Calculated properties

InI₂Br [P1] by r²SCAN + spin-orbit coupling -> SOC-induced valence-band spin splitting 0.00 meV, CB spin splitting 24 meV
RbSr₂LaBr₈ [P2/m] by r²SCAN + spin-orbit coupling -> SOC-induced valence-band spin splitting 0.00 meV, linear-in-k valence-band spin-splitting parameter 0.00 eV Å, CB spin splitting 0.00 meV, coefficient α of the linear-in-k spin splitting in the conduction band 0.00 eV Å
ordered HgI₀.₅Br₁.₅ [Pmm2] by r²SCAN + spin-orbit coupling -> SOC-induced valence-band spin splitting 25 meV, linear-in-k valence-band spin-splitting parameter 0.40 eV Å, CB spin splitting 0.00 meV, coefficient α of the linear-in-k spin splitting in the conduction band 0.22 eV Å
Mg5(CO3)4(OH)2·4H2O [P21/c] by r²SCAN + spin-orbit coupling -> SOC-induced valence-band spin splitting 0.00 meV, linear-in-k valence-band spin-splitting parameter 0.00 eV Å, CB spin splitting 0.00 meV, coefficient α of the linear-in-k spin splitting in the conduction band 0.00 eV Å